Relaxed structures from a DFT study of tricarbonyl(1,3-cyclohexadiene)ruthenium adsorbed on TiN(111), with a full layer of O in the places of the next N, and H on one O in three

They can include metastable forms and reference structures, such as a clean host or a free molecule. Learned potentials proposed many of the starting structures, and made any amorphous part.

A slab (C9H12N36O27RuTi48), relaxed in r2SCAN+rVV10 with the first 48 atoms held:
133
Lattice="10.3475 0 0 -5.1737 8.9612 0 0 0 31" pbc="T T F"
O 1.725 0 5
O 6.898 0 5
O -0.862 1.494 5
O 4.311 1.494 5
O 1.725 2.987 5
O 6.898 2.987 5
O -0.862 4.481 5
O 4.311 4.481 5
O -3.449 5.974 5
O 1.725 5.974 5
O -0.862 7.468 5
O 4.311 7.468 5
Ti 3.449 0 5.95
Ti 8.623 0 5.95
Ti 0.862 1.494 5.95
Ti 6.036 1.494 5.95
Ti -1.725 2.987 5.95
Ti 3.449 2.987 5.95
Ti 0.862 4.481 5.95
Ti 6.036 4.481 5.95
Ti -1.725 5.974 5.95
Ti 3.449 5.974 5.95
Ti -4.311 7.468 5.95
Ti 0.862 7.468 5.95
N 0 0 7.17
N 5.174 0 7.17
N 2.587 1.494 7.17
N 7.761 1.494 7.17
N 0 2.987 7.17
N 5.174 2.987 7.17
N -2.587 4.481 7.17
N 2.587 4.481 7.17
N 0 5.974 7.17
N 5.174 5.974 7.17
N -2.587 7.468 7.17
N 2.587 7.468 7.17
Ti 1.725 0 8.389
Ti 6.898 0 8.389
Ti -0.862 1.494 8.389
Ti 4.311 1.494 8.389
Ti 1.725 2.987 8.389
Ti 6.898 2.987 8.389
Ti -0.862 4.481 8.389
Ti 4.311 4.481 8.389
Ti -3.449 5.974 8.389
Ti 1.725 5.974 8.389
Ti -0.862 7.468 8.389
Ti 4.311 7.468 8.389
N 0.861 1.498 9.616
N 6.033 1.497 9.616
N -1.72 2.989 9.616
N 3.454 2.987 9.616
N 0.86 4.478 9.614
N 6.034 4.476 9.614
N -1.726 5.979 9.617
N 3.448 5.978 9.615
N -4.307 7.467 9.616
N 0.865 7.468 9.616
N -1.727 8.957 9.614
N 3.447 8.958 9.612
Ti 2.586 1.494 10.839
Ti 7.76 1.493 10.835
Ti -2.586 4.481 10.841
Ti 2.588 4.479 10.838
Ti -0.002 5.974 10.841
Ti 5.174 5.971 10.838
Ti -5.174 8.96 10.835
Ti -0.002 8.959 10.84
Ti 0.002 2.992 10.855
Ti 5.175 2.989 10.857
Ti -2.587 7.469 10.859
Ti 2.587 7.469 10.854
N -0.857 1.503 12.065
N 4.315 1.501 12.07
N 1.713 2.986 12.069
N 6.885 2.988 12.07
N -0.858 4.472 12.072
N 4.319 4.468 12.071
N -3.445 5.981 12.072
N 1.728 5.983 12.066
N -0.875 7.467 12.075
N 4.299 7.468 12.063
N 1.73 8.95 12.066
N -3.442 8.951 12.069
Ti 0.902 1.423 13.249
Ti 6.077 1.424 13.247
Ti 8.542 2.988 13.25
Ti 0.902 4.549 13.249
Ti 3.487 5.913 13.241
Ti 5.955 7.468 13.247
Ti 3.49 0.068 13.264
Ti 8.66 0.067 13.251
Ti 3.369 2.986 13.253
Ti 6.074 4.553 13.265
Ti -1.685 5.907 13.259
Ti 0.788 7.471 13.255
O 10.339 0 14.262
O 2.582 1.491 14.273
O 7.764 1.489 14.262
O 2.584 4.48 14.269
O 7.758 4.476 14.275
O 0.002 5.971 14.279
O 5.166 5.971 14.278
O 0 8.959 14.273
O -0.001 2.984 14.384
O 5.176 2.976 14.391
O -2.6 7.468 14.388
O 2.594 7.466 14.375
H -0.005 2.972 15.347
H -2.683 7.489 15.349
H 2.66 7.488 15.349
H 5.216 2.906 15.351
H 3.441 5.064 16.343
H 1.091 6.022 16.304
O -4.448 7.886 16.928
O 6.714 0.986 17.029
C 1.639 5.906 17.234
C 4.799 7.783 17.235
C 7.317 0.05 17.297
C 2.946 5.356 17.261
Ru 3.048 7.446 17.952
C 3.582 5.365 18.542
C 1.168 6.392 18.498
H 0.244 6.964 18.476
H 4.637 5.104 18.556
C 1.381 5.556 19.742
C 3.366 8.126 19.703
H 2.752 3.863 19.812
H 0.627 4.76 19.769
C 2.796 4.958 19.77
H 1.206 6.172 20.626
H 3.333 5.276 20.665
O 3.53 8.462 20.786

A slab (C9H12N36O27RuTi48), relaxed in r2SCAN+rVV10 with the first 48 atoms held:
133
Lattice="10.3475 0 0 -5.1737 8.9612 0 0 0 31" pbc="T T F"
O 1.725 0 5
O 6.898 0 5
O -0.862 1.494 5
O 4.311 1.494 5
O 1.725 2.987 5
O 6.898 2.987 5
O -0.862 4.481 5
O 4.311 4.481 5
O -3.449 5.974 5
O 1.725 5.974 5
O -0.862 7.468 5
O 4.311 7.468 5
Ti 3.449 0 5.95
Ti 8.623 0 5.95
Ti 0.862 1.494 5.95
Ti 6.036 1.494 5.95
Ti -1.725 2.987 5.95
Ti 3.449 2.987 5.95
Ti 0.862 4.481 5.95
Ti 6.036 4.481 5.95
Ti -1.725 5.974 5.95
Ti 3.449 5.974 5.95
Ti -4.311 7.468 5.95
Ti 0.862 7.468 5.95
N 0 0 7.17
N 5.174 0 7.17
N 2.587 1.494 7.17
N 7.761 1.494 7.17
N 0 2.987 7.17
N 5.174 2.987 7.17
N -2.587 4.481 7.17
N 2.587 4.481 7.17
N 0 5.974 7.17
N 5.174 5.974 7.17
N -2.587 7.468 7.17
N 2.587 7.468 7.17
Ti 1.725 0 8.389
Ti 6.898 0 8.389
Ti -0.862 1.494 8.389
Ti 4.311 1.494 8.389
Ti 1.725 2.987 8.389
Ti 6.898 2.987 8.389
Ti -0.862 4.481 8.389
Ti 4.311 4.481 8.389
Ti -3.449 5.974 8.389
Ti 1.725 5.974 8.389
Ti -0.862 7.468 8.389
Ti 4.311 7.468 8.389
N 0.86 1.498 9.616
N 6.034 1.498 9.614
N -1.72 2.989 9.616
N 3.453 2.988 9.615
N 0.861 4.477 9.615
N 6.035 4.478 9.614
N -1.726 5.978 9.616
N 3.448 5.978 9.616
N -4.308 7.468 9.616
N 0.867 7.467 9.616
N -1.728 8.957 9.613
N 3.447 8.958 9.614
Ti 2.585 1.494 10.836
Ti 7.761 1.495 10.836
Ti -2.586 4.481 10.839
Ti 2.588 4.48 10.84
Ti 0 5.973 10.84
Ti 5.174 5.974 10.84
Ti -0.001 8.96 10.833
Ti 5.173 8.96 10.839
Ti 0.002 2.99 10.859
Ti 5.176 2.99 10.855
Ti -2.587 7.469 10.858
Ti 2.588 7.469 10.857
N -0.857 1.502 12.069
N 4.316 1.502 12.064
N 1.711 2.987 12.071
N 6.887 2.986 12.067
N -0.856 4.471 12.073
N 4.316 4.471 12.069
N -3.444 5.983 12.07
N 1.729 5.982 12.07
N -0.875 7.467 12.069
N 4.301 7.468 12.071
N 1.731 8.949 12.065
N -3.444 8.95 12.069
Ti 6.078 1.422 13.245
Ti 3.369 2.985 13.248
Ti 6.073 4.548 13.246
Ti 3.49 0.069 13.252
Ti 8.665 0.068 13.256
Ti 0.905 1.423 13.252
Ti 8.541 2.986 13.251
Ti 0.903 4.552 13.259
Ti -1.686 5.906 13.258
Ti 3.489 5.91 13.252
Ti 0.782 7.468 13.251
Ti 5.957 7.466 13.258
O 2.587 1.49 14.27
O 7.757 1.49 14.27
O 2.59 4.477 14.281
O 7.756 4.478 14.28
O -0.001 5.972 14.273
O 5.173 5.967 14.278
O -0.002 8.96 14.266
O 5.172 8.958 14.276
O -0.002 2.983 14.385
O 5.173 2.97 14.374
O -2.583 7.472 14.376
O 2.579 7.472 14.373
H 5.176 2.923 15.337
H -0.006 2.967 15.348
H -2.564 7.549 15.339
H 2.561 7.549 15.337
H 3.928 4.598 16.233
H 6.491 4.581 16.277
C 4.482 4.432 17.151
C 5.903 4.423 17.175
O 2.948 7.967 17.233
O -2.894 7.944 17.258
C 3.814 7.325 17.639
C -3.768 7.31 17.659
Ru 5.185 6.173 18.274
C 3.857 4.385 18.44
C 6.484 4.367 18.483
H 7.557 4.524 18.535
H 2.785 4.557 18.455
H 3.991 2.431 19.287
H 6.295 2.415 19.326
C 4.379 3.435 19.495
C 5.914 3.425 19.521
C 5.168 6.587 20.143
H 3.978 3.722 20.469
H 6.286 3.706 20.508
O 5.158 6.767 21.274
